- tetragonal Pd2ZrSc in P4/mmm, tetragonal: r2SCAN plasma energy 5.39 eV, rms band velocity at the Fermi level 4.99 ×10⁵ m/s, ρλ 9.09 ×10⁻¹⁶ Ω m², smallest intraband plasma frequency 5.32 eV, ħω_p (max) 5.43 eV, ρλ product along the best axis 8.72 ×10⁻¹⁶ Ω m²
- MnInCrSe3 in Cmcm: r2SCAN V_zz(Mn) -5.00 ×10²¹ V/m², EFG asymmetry parameter η at the Mn site 0.21, magnitude of C_Q(Mn) 39.9 MHz, highest Mn NQR frequency 11.9 MHz, V_zz(In) -6.14 ×10²¹ V/m², EFG asymmetry parameter η at the In site 0.08